Calculated properties

B<sub>7</sub>CrHo<sub>3</sub> (space group Cmcm) by r2SCAN -> total magnetic moment without the 4f contribution 0.00 μB per formula unit